{"formula": "thermal atomic layer deposition of Mo on Mo(321) from Mo(C6H6)2 and N2H4, with Mo(C6H6)2 dosed first", "case": "doses: 10 Pa for 2 s then 100 Pa for 10 s, with 5 s purges", "xc": "a mean-field microkinetic model on r2SCAN+rVV10//rev-vdW-DF2 (worse than guessing on published processes)", "remark": "this model missed its lab check; every site acts as a step edge in the model; the precursor already loosens a ligand as it lands; the model has no sink for the precursor's carbon, so any that stays limits growth; saturation is unsure, as dense layers rebuild the surface; no growth of Mo, with solid MoN favoured; that may be false, as this functional puts deposition too far uphill", "net growth per cycle (GPC) of Mo at 200 °C [atoms/nm²]": 0.00}
{"formula": "thermal ALD of MoSi2 on Si-terminated tetragonal MoSi2(112) from Mo(C6H6)2, then Si2H6", "case": "doses: 10 Pa for 2 s then 100 Pa for 10 s, with 5 s purges", "xc": "a mean-field microkinetic model on r2SCAN+rVV10//rev-vdW-DF2 (worse than guessing on published processes)", "remark": "this model missed its lab check; the model has no sink for the precursor's carbon, so any that stays limits growth; saturation is unsure, as dense layers rebuild the surface; no growth of MoSi2, with solid SiC favoured; that may be false, as this functional puts deposition too far uphill; the lack of growth may be false, as a ligand can't leave in the model", "net growth per cycle (GPC) of Mo at 100 °C [atoms/nm²]": 0.00, "net growth per cycle (GPC) of Si at 100 °C [atoms/nm²]": 0.00}
{"formula": "thermal atomic layer deposition of Mo3Si from MoCl5, followed by SiH4 and then H2, on the Si-terminated Mo3Si(110) surface", "case": "doses: 10 Pa for 2 s then 100 Pa for 10 s then 100 Pa for 10 s, with 5 s purges", "xc": "a mean-field microkinetic model on rev-vdW-DF2 (worse than guessing on published processes)", "remark": "this model missed its lab check; some by-products' volatility is assumed; no growth of Mo3Si; that may be false, as this functional puts deposition too far uphill; the amount may depend on the film's assumed reach", "net growth per cycle (GPC) of Mo at 100 °C [atoms/nm²]": 0.00, "net growth per cycle (GPC) of Si at 100 °C [atoms/nm²]": 0.00, "net growth per cycle (GPC) of Mo at 200 °C [atoms/nm²]": 0.11, "net growth per cycle (GPC) of Si at 200 °C [atoms/nm²]": 0.22}